* Sr2YFe2AlO7 (space group Ima2, no. 46): r2SCAN+U NN Al–O separation 1.74 Å, NN Fe–O separation 1.95 Å, NN Y–O separation 2.25 Å, NN Sr–O separation 2.43 Å
* CuFeAlO4 (space group P2_1, no. 4), at a temperature of 600 K: r2SCAN+U lattice contribution to the thermal conductivity parallel to a 4.4 W m-1 K-1, b-axis lattice thermal conductivity 3.7 W m-1 K-1, c-axis lattice thermal conductivity 3.3 W m-1 K-1